Q: What does PBEsol give for a 4-atom Sb cluster on bare α-Al2O3(0001) (lowest form found, unreacted with the surface) (remark: the same calculation in r2SCAN+rVV10 missed its lab check)?
A: The E<sub>b</sub>/n relative to isolated adatoms (positive = attractive) is 1.62 eV, the E<sub>detach</sub> (one atom to an isolated adatom) is 2.25 eV, the average energy per atom needed to remove all atoms of the cluster from the surface to vacuum as free atoms is 2.79 eV and the E<sub>frag</sub> (2 + 2 atoms, fragments adsorbed) is 1.76 eV.

Task: estimate the PBEsol result for 5-atom tin cluster on the (111) surface of silicon, each top Si atom capped by one H (minimum-energy configuration found, non-reacted with the surface) (remark: the same calculation in r2SCAN+rVV10 missed its lab check; rests on an intact structure that is metastable against reacting with the surface).
Answer: E<sub>b</sub>/n relative to isolated adatoms (positive = attractive) 1.77 eV, E<sub>detach</sub> (one atom to an isolated adatom) 2.52 eV and E<sub>frag</sub> (3 + 2 atoms, fragments adsorbed) 3.06 eV

Task: estimate the HSE06+D3(BJ)//r²SCAN+rVV10 result for Ru_4/1T-SnS<sub>2</sub> (monolayer) (minimum-energy configuration found, non-reacted with the surface) (remark: the same calculation in r2SCAN+rVV10 missed its lab check; rests on an intact structure that is metastable against reacting with the surface; the program warned about an electronic state; the flat form isn't level).
Answer: E<sub>b</sub>/n relative to isolated adatoms (positive = attractive) 0.28 eV and average energy per atom needed to remove all atoms of the cluster from the surface to vacuum as free atoms 4.70 eV

Q: What does r²SCAN+rVV10 give for a 3-atom Mo cluster on clean beta-phase Si<sub>3</sub>N<sub>4</sub>(0001) (minimum-energy configuration found, non-reacted with the surface) (remark: this method missed its lab check; the surface is metastable, as it has a lower form)?
A: The E<sub>b</sub>/n relative to isolated adatoms (positive = attractive) is 0.04 eV, the formation energy per atom relative to the bulk metal is 0.84 eV and the average energy per atom needed to remove all atoms of the cluster from the surface to vacuum as free atoms is 5.15 eV.

Task: estimate the RPBE result for Ir_5 cluster on the bare TiN(111) surface with Ti as the outermost layer (minimum-energy configuration found, non-reacted with the surface) (remark: the same calculation in r2SCAN+rVV10 missed its lab check; a larger cell may hold a lower, longer shape; the slab's magnetism may be an artefact).
Answer: E<sub>b</sub>/n relative to isolated adatoms (positive = attractive) 0.01 eV, formation energy per atom relative to the bulk metal -0.71 eV, average energy per atom needed to remove all atoms of the cluster from the surface to vacuum as free atoms 7.24 eV and E<sub>frag</sub> (3 + 2 atoms, fragments adsorbed) 0.21 eV

Task: estimate the r²SCAN+rVV10 result for tantalum cluster containing 6 atoms, supported on ruthenium(0001) (minimum-energy configuration found, non-reacted with the surface) (remark: this method missed its lab check; a larger cell may hold a lower, longer shape).
Answer: E<sub>b</sub>/n relative to isolated adatoms (positive = attractive) -0.12 eV, formation energy per atom relative to the bulk metal 0.37 eV, average energy per atom needed to remove all atoms of the cluster from the surface to vacuum as free atoms 7.93 eV, E<sub>frag</sub> (4 + 2 atoms, fragments adsorbed) -0.03 eV and E<sub>frag</sub> (3 + 3 atoms, fragments adsorbed) -0.19 eV

Task: estimate the r²SCAN+rVV10 result for a 4-atom Ta cluster on bare θ-TaN(0001), ending in Ta (minimum-energy configuration found, non-reacted with the surface) (remark: this method missed its lab check; the program warned about an electronic state; the slab's magnetism may be an artefact).
Answer: E<sub>b</sub>/n relative to isolated adatoms (positive = attractive) 0.54 eV, E<sub>detach</sub> (one atom to an isolated adatom) 0.84 eV, formation energy per atom relative to the bulk metal 0.72 eV, average energy per atom needed to remove all atoms of the cluster from the surface to vacuum as free atoms 7.59 eV and E<sub>frag</sub> (2 + 2 atoms, fragments adsorbed) 0.84 eV

Task: estimate the HSE06+D3(BJ)//r²SCAN+rVV10 result for a 6-atom Ir cluster on α-cristobalite SiO2(101) with 4.9 F per nm² (lowest form found, unreacted with the surface) (remark: the same calculation in r2SCAN+rVV10 missed its lab check; an atom lies within the surface; includes the cost of raising sunken adatoms to the surface; rests on an intact structure that is metastable against reacting with the surface).
Answer: E<sub>b</sub>/n relative to isolated adatoms (positive = attractive) 2.99 eV